Calculated properties

Crystal & Symmetry & Case & Method & Remark & Result & observed \\
\hline
Ca3Se2Te & P-3m1 & - & PBEsol & - & mean electron effective mass 0.36 electron masses & - \\
L10 ZnPt & - & - & HSE06 & - & density of states within about 0.4 eV of the Fermi level 0.183 states/eV per atom; highest zone-centre vibration of the computed cell 195.9 cm⁻¹ & - \\
Ca2PtAu & Amm2 & - & r2SCAN & - & lowest optical phonon at the zone centre (negative if imaginary) 66.04 cm⁻¹ & - \\
AgSnGaF6 & P3 & - & r2SCAN & doubtful: two programs disagree under PBEsol & lattice constant c 4.552 Å; mean distance to the nearest neighbour 2.014 Å & - \\
BeCd2STe2 & I-4m2 & - & PBEsol & - & bulk modulus 53 GPa & - \\
CaZnSn & F-43m & - & HSE06 & - & computed band gap 0.0 eV & - \\
ordered Ga0.125Al0.875N & Cmmm & - & DD-RSH-CAM & - & computed band gap 5.6 eV & - \\
Ta2NbC2Si & I4mm & - & r2SCAN & - & lattice constant a 3.085 Å; lattice constant c 17.72 Å; density 9.982 g/cm³; mean distance to the nearest neighbour 2.262 Å & - \\
Ge2N2S & I4/mmm & - & HSE06 & - & formation energy 0.3 eV per atom & - \\
orthorhombic black P & - & +4.5% shear strain between [100] and [001] & optPBE-vdW & doubtful: so small a gap may close between the k-points & computed band gap 0.1 eV & unstrained P (black phosphorus, Cmce): band gap 0.3 eV (bulk) \\
TiIr5P & P4/mmm & - & PET-OMat-S (machine-learned potential) & - & lowest optical phonon at the zone centre (negative if imaginary) 93.43 cm⁻¹ & - \\
ZrNbV4 & F-43m & - & PBEsol & without LO-TO splitting & highest zone-center phonon frequency 310 cm⁻¹ & - \\
CuAlS2 & P63/mmc & +2.4% uniaxial strain along [11-20] & PBEsol & - & lowest optical phonon at the zone centre (negative if imaginary) 22.94 cm⁻¹; mean electronic relative permittivity 6.995; long-wavelength refractive index (mean over directions) 2.645 & unstrained CuAlS2 (chalcopyrite, I-42d): refractive index 2.4 \\
Ni3Fe & I4/mmm & - & PET-OMat-S (machine-learned potential) & - & highest zone-centre vibration of the computed cell 273.3 cm⁻¹ & - \\
W2Co & Cmmm & - & HSE06 & - & formation energy 0.5 eV per atom & - \\
NiAu4Ag & P4/mmm & +1.5% shear strain between [100] and [001] & PBEsol & - & density of states within about 0.2 eV of the Fermi level 0.464 states/eV per atom; energy relative to the unstrained cell 0.615 meV/atom; shear stress 0.839 GPa & - \\
BaAg2SiSe4 & I222 & - & PET-OMat-S (machine-learned potential) & - & shear modulus (Hill average) 12.39 GPa; Young's modulus (Hill average) 32.85 GPa; highest zone-centre vibration of the computed cell 391.6 cm⁻¹; Poisson's ratio (Hill average) 0.325; longitudinal speed of sound in a polycrystal 3.005 km/s; transverse speed of sound in a polycrystal 1.529 km/s & - \\
Al2O3 & C2/m & on the lattice of Ga2O3 & revTPSS & - & computed band gap 3.8 eV & unstrained Al2O3 (θ, C2/m): band gap 7.4 eV \\
ScPt2Cu & I4/mmm & - & PBEsol & - & bulk modulus 189 GPa & - \\
Ta8Ag & I4/mmm & - & r2SCAN & - & lowest optical phonon at the zone centre (negative if imaginary) 81.19 cm⁻¹ & - \\
Cd5S2Se2Te & R3m & - & AM05 & - & volume 28 Å³ per atom & - \\
FrLuO2 & P63/mmc & - & HSE03+SOC & - & lowest optical phonon at the zone centre (negative if imaginary) 31.67 cm⁻¹ & - \\
Ta5W & Cmmm & - & r2SCAN & - & density of states within about 0.4 eV of the Fermi level 1.063 states/eV per atom & - \\
rhombohedral Ba2BiSbO6 & - & at 2 GPa & PBEsol & - & static dielectric constant 29 & - \\
Na2MoBr6 & R-3 & -1.5% uniaxial strain along [11-20] & rVV10 & - & density of states within about 0.2 eV of the Fermi level 0.601 states/eV per atom; spin polarisation near the Fermi level 100 %; largest spin moment on one atom 1.659 μB; energy relative to the unstrained cell 0.467 meV/atom; uniaxial stress, positive in tension -0.361 GPa & - \\
ordered Al0.75Ga0.25P0.5As0.5 & Amm2 & - & r2SCAN & - & highest zone-centre vibration of the computed cell 421.7 cm⁻¹ & - \\
CaPbSeO6 & P312 & - & HISS+SOC & without LO-TO splitting & highest zone-center phonon frequency 743 cm⁻¹ & - \\
FrCs3CuBr3 & Amm2 & - & vdW-DF2 & doubtful & hole mass (harmonic mean over directions) 2.357 m_e & - \\
Ga5AlSb6 & R3 & - & r2SCAN-L & - & mean electron effective mass 0.04 electron masses & - \\
ordered Zn0.5Cd0.5Ga2O4 & C2/m & +2.4% shear strain between [001] and [010] & PBEsol & - & energy relative to the unstrained cell 0.964 meV/atom; shear stress 1.185 GPa & - \\
Ta3Al2 & P4/mbm & - & PET-MAD-S 1.6 (machine-learned potential) & - & shear modulus (Hill average) 114.5 GPa; Young's modulus (Hill average) 280.6 GPa; elastic constant C11 312.5 GPa; elastic constant C12 100.5 GPa; elastic constant C13 113.7 GPa; elastic constant C33 255.9 GPa & - \\
ordered CdGe0.5Si0.5As2 & I-42m & - & PET-MAD-S 1.6 (machine-learned potential) & without LO-TO splitting & highest zone-center phonon frequency 375 cm⁻¹ & - \\